Formula & Symmetry & Case & Theory & Remark & Result \\
\hline
hR24-WB3 & R-3m & B and W on each other's sites, charge: 0 & r²SCAN & ends as another defect, in which an exchanged atom lies far from the site that it was given & swap energy ΔE$_{swap}$ for two nearby atoms 5.59 eV \\
tetragonal Ca1 F8 Li1 U1 (101) surface & I$\bar{4}$ & top layer F, then F and CaF, from the bulk band edges & HSE06 & - & E$_{vac}$ − E$_{CBM}$ 4.82 eV \\